DFT results

An O atom (neighbours Ga at 1.86 Å (which has 4 O), Zn at 2.02 Å (4 O), Zn at 2.08 Å (4 O), Zn at 2.17 Å (4 O); 2.56 Å from the defect) at an O vacancy (charge +2; the missing O was bonded to 1 In and 2 Ga; nearest metals Ga at 2.4 Å, Zn at 2.7 Å, Ga at 2.7 Å, In at 2.8 Å and Zn at 2.8 Å) in InGaZnO4 quenched into the amorphous state at 3 K ps⁻¹ (1 eV broadening, energy scale calibrated to ZnO's measured peak) was studied in r²SCAN with half a core hole (remark: such values missed their lab check; a learned potential made the glass), where its O K-edge XANES onset energy at σ = 0.25 Mb equals 532.12 eV, its centroid energy of the O K-edge absorption spectrum between 528 and 548 eV equals 538.72 eV, its position of the 1st of 5 absorption peaks at the O K edge equals 534.4 eV, its energy position of oxygen K-edge XANES peak 2 of 5 equals 535.9 eV, its E_peak (O K-edge absorption, peak 3 of 5) equals 539.7 eV and its location of the 4th of 5 maxima in the O K-edge absorption cross-section equals 543.1 eV.